A Mn-on-Ti substitution in anatase TiO2 (charge +1, spin 2, about Cs symmetry, nucleus: O with 3 Ti at 1.92 to 2.00 Å, 4.27 Å from the atom with the most spin, mean of 2 alike) was studied in r2SCAN on HSE06 geometries (remark: a lower, rearranged state exists; a state with opposed spins is lower; the ground state is unsure), where its CQ(¹⁷O) equals -0.98 MHz and its spin-up minus spin-down electron count in the atom's Voronoi cell equals 0.045 electrons. An In atom (with a share of the trapped electrons; neighbours O at 2.11, 2.12, 2.24 and 2.39 Å; nearest metal Ga at 2.65 Å; 3.33 Å from the defect) at interstitial H (charge -1; as a hydroxyl; nearest metals In at 2.4 Å, Ga at 2.4 Å, In at 2.6 Å, In at 2.6 Å and In at 3.1 Å) in a-In-Ga-O (cation ratio In:Ga = 2:1) was studied in HSE06 ΔSCF on r2SCAN geometries (remark: not checked against measurements; a learned potential made the glass; metals trap two of the electrons, and in HSE06 such forms are almost never as stable as charge +1; includes a lasting rearrangement of the glass; without the cell's charged background, about 0.2 eV higher per unit of positive charge), where its In 3d XPS binding energy shift vs. the mean over In atoms in the defect-free film equals -0.51 eV. An O atom (neighbours Zn at 1.94 Å (which has 4 O), Zn at 1.97 Å (4 O), In at 2.08 Å (5 O), Zn at 2.47 Å (5 O); 3.86 Å from the defect) at an O vacancy (charge +2; the missing O was bonded to 1 In and 3 Zn; nearest metals Zn at 1.9 Å, Zn at 2.1 Å, In at 2.5 Å, Zn at 2.6 Å and Zn at 3.1 Å) in amorphous In-Ga-Zn oxide (In:Ga:Zn = 2:1:3) (1 eV broadening, energy scale calibrated to ZnO's measured peak) was studied in r2SCAN with a full core hole (remark: not checked against measurements; a learned potential made the glass), where its O K-edge XAS peak cross-section (1st of 3 peaks) equals 0.76 Mb, its O K-edge absorption cross section at the 2nd of 3 peaks equals 0.91 Mb and its oxygen K-edge X-ray absorption cross section at peak 3 of 3 equals 0.63 Mb. a free-standing (0001) film of 6 cation layers cut from wurtzite (P63mc) GaN (2×2 cell, with 2 × (F⁻ added on the positive face and H⁺ added on the negative face) per 35 Å² cell) was studied in LDA on r2SCAN+rVV10 geometries (remark: not checked against measurements; unsure, as the film's gap is nearly or fully closed in r2SCAN+rVV10; includes the effect of the field from its faces' net charge), where its surface excess energy per unit area relative to the parent crystal and gaseous HF at 0 K, averaged over both sides equals 0.934 J m⁻², its energy relative to bulk wurtzite (P63mc) and isolated HF at 0 K equals 170.6 meV per cation and its E_ads per charge pair put on the faces of the bare film by taking up HF (negative if favourable) equals -5.019 eV.